First-principles data

r2SCAN gives CoNi [R3̄m] a magnetic polarization J of 1.39 T and a Fermi-level spin polarization of -71 %. Measurements on Co0.5Ni0.5 (alloy, fcc, Fm-3m) find a saturation moment per atom of 1.173 μB (298 K).
r2SCAN+U gives CsIn₂NpBr₆ [R3] an absolute local spin moment on Np including SOC of 3.65 Bohr magnetons and a net spin moment μ_S from a spin-orbit calculation of 3.88 μB per formula unit.
r2SCAN gives ThCr2Si2-type LaPd₂As₂ an As 4s orbital occupancy per atom of 1.6, a centre of gravity of the occupied As 4s states with respect to the Fermi energy of -11.80 eV, an As 4p orbital occupancy per atom of 3.5 and a centre of gravity of the occupied As 4p states with respect to the Fermi energy of -4.18 eV.
r2SCAN predicts that Eu2Zn2P3 [C2/m] has an elastic stiffness C44 of 55.5 GPa, an elastic stiffness C55 of 47.1 GPa, an elastic stiffness C66 of 43.0 GPa, an elastic stiffness C15 of -10.2 GPa, an elastic stiffness C25 of 3.3 GPa and an elastic stiffness C35 of -4.0 GPa.
r2SCAN gives ScPd₂Si₂ [I4/mmm] an interband ε_2 at 3 eV of 11 and an interband ε_2 at 5 eV of 8.4.
r2SCAN+rVV10 gives GdAg₃Te₃ [R3̄] a formation energy relative to the convex hull of 1 meV atom⁻¹, a crystal binding energy relative to isolated atoms of 3.68 eV per atom, a calculated density of 7.52 g/cm3 and a formation enthalpy with spin-orbit coupling of -0.632 eV per atom.
r2SCAN+rVV10 shifted to the HSE06 gap gives C₈H₁₅F₃N₄O₄ [P2₁] an optical absorption edge at 1 μm⁻¹ (direct transitions only) of 6.58 eV, a computed onset energy in excess of the band gap E_g of 0.01 eV, an optical absorption edge at 10 μm⁻¹ (direct transitions only) of 7.10 eV, a direct optical absorption coefficient α at λ = 589 nm of 0.00 per μm and an ideal solar cell efficiency for a 0.5 μm thick absorber with direct absorption only of 0.0 %.
r2SCAN gives Pd₃Pt₁₂Ga [P4/mmm] a d ln M/d ln V of 8.50 and an incompressibility K of 247 GPa.
r2SCAN+U gives manganese(II) metasilicate clinopyroxene a rigidity modulus of 48.0 GPa, a Young's modulus of 121 GPa, a Poisson's ratio (μ) of 0.26, a calculated density of 3.78 g/cm3, an incompressibility K of 69.2 GPa and a universal anisotropy index A^U of 1.3. In the lab, it shows a density of 3.819 g/cm³ (primitive clinopyroxene) and a bulk modulus of 102 GPa (clinopyroxene P21/c).
r2SCAN gives FrHgF₄ [C2/c] a volume per atom of 21 Å^3/atom.
r2SCAN gives Sr₃Ga₄Sn₂ [C2/m] a strontium 4d density of states at the Fermi energy per eV per strontium atom of 0.35, a gallium 4s density of states at the Fermi energy per eV per gallium atom of 0.017, a gallium 4p density of states at the Fermi energy per eV per gallium atom of 0.21, a tin 5s density of states at the Fermi energy per eV per tin atom of 0.009 and a tin 5p density of states at the Fermi energy per eV per tin atom of 0.14.
r2SCAN+rVV10 gives RbHgSb [P6₃/mmc] a N(E_F) of 0.030 per eV per atom.
r2SCAN predicts that alpha-trizinc divanadate has a bulk modulus of 131 GPa. Experimentally, Zn3V2O8 (Cmce) has a bulk modulus of 120 GPa (kagome staircase, orthorhombic, XRD under pressure).
r2SCAN shifted to the HSE06 gap predicts that pyrite FeS2 [Pa-3] has a long-wavelength limit of the optical refractive index n_∞ of 3.44, a high-frequency dielectric constant of 11.8, an optical constant n at 589 nm of 3.78, an optical absorption edge at 1 μm⁻¹ (direct transitions only) of 2.88 eV, a computed onset energy in excess of the band gap E_g of 0.65 eV and an optical absorption edge at 10 μm⁻¹ (direct transitions only) of 3.14 eV. In experiments on it, the refractive index is 2.6 (at 550 nm) and the electronic permittivity is 21.32 (infrared reflectivity oscillator fit).
r2SCAN gives lead zirconate titanate 50/50 (Pb₂ZrTiO₆) [Pm] a ⟨q_Bader⟩(Pb) of 1.40 e, a ⟨q_Bader⟩(Zr) of 2.64 e, a ⟨q_Bader⟩(Ti) of 2.31 e and a ⟨q_Bader⟩(O) of -1.29 e.
r2SCAN gives weberite-type Gd₃TaO₇ [C222₁] an elastic stiffness C44 of 102 GPa, an elastic stiffness C55 of 89.3 GPa and an elastic stiffness C66 of 75.6 GPa.
r2SCAN gives Ta2Nb4In3C3 [C2/c] a density of states at the Fermi energy including spin-orbit interaction of 0.42 per eV per atom.
r2SCAN+rVV10 gives C₈H₁₀N₆O₂ [P2₁/c] an electron effective mass at 17° from the c axis of 7.7 mₑ.
r2SCAN gives chalcopyrite silver aluminum diselenide an Ag 4d orbital occupancy per atom of 9.9, a centroid of the occupied Ag 4d PDOS (E_VBM = 0) of -2.90 eV, an Al 3p orbital occupancy per atom of 1.6, a Se 4p orbital occupancy per atom of 4.7 and a centroid of the occupied Se 4p PDOS (E_VBM = 0) of -2.75 eV.
r2SCAN gives Y5BiS4 [C2/m] an E_f of -2.0 eV per atom.
r2SCAN+rVV10 shifted to the HSE06 gap predicts that WMoTe₃Se [P6̄m2] has a long-wavelength limit of the optical refractive index n_∞ of 3.82, a high-frequency dielectric constant of 14.6, an optical constant n at 589 nm of 4.57, a static electronic birefringence of 0.788, a birefringence at a wavelength of 589 nm of 1.111 and an optical absorption edge at 1 μm⁻¹ (direct transitions only) of 1.40 eV.
r2SCAN predicts that Ti₃GeN [Cmcm] has a Ti 3d orbital occupancy per atom of 2.8, a centre of gravity of the occupied Ti 3d states with respect to the Fermi energy of -2.11 eV, a Ge 4s orbital occupancy per atom of 1.4, a centre of gravity of the occupied Ge 4s states with respect to the Fermi energy of -9.38 eV, a Ge 4p orbital occupancy per atom of 3.2 and a centre of gravity of the occupied Ge 4p states with respect to the Fermi energy of -3.22 eV.
r2SCAN gives Y2Ni3RuGa4 [P-4m2] a ħω_p of 4.17 eV, a Fermi velocity v_F (rms) of 4.69 ×10⁵ m/s, a figure of merit ρ_0λ of 14.2 ×10⁻¹⁶ Ω m², a plasma frequency along the direction where it is lowest of 3.12 eV, a maximum plasma frequency of 4.60 eV and a resistivity × MFP along the best axis of 11.5 ×10⁻¹⁶ Ω m².
r2SCAN gives CaY5In4 [P4/mmm] an E_f of -0.5 eV per atom.